First-principles data

Compound, Space group, Case, Theory, Result
tetragonal Ca2 Co1 Pt3 Si4, P-4m2, -, DFT (LDA), N(E) within ~0.4 eV of EF 0.501 states/eV per atom; spin polarisation near the Fermi level 0.94 %; largest on-site spin moment 0.456 μB
Co3CuAl4, P2/m, "Pt substituting for Cu, 1 in 4", DFT-r2SCAN, N(E) within ~0.4 eV of EF 0.480 states/eV per atom
cubic Cu1 Mo1 Ti2(1 1 0) surface, Fm-3m, 4.3 Å film, HSEsol, theoretical Eg 0.00 eV
InAl3AsSb3, Pm, "Ga substituting for Al (next to 1 As and 3 Sb), 1 in 12", DFT-HSE06, theoretical maximum gap around the Fermi energy 0.814 eV; theoretical energy separation between the highest filled and lowest empty states 0.814 eV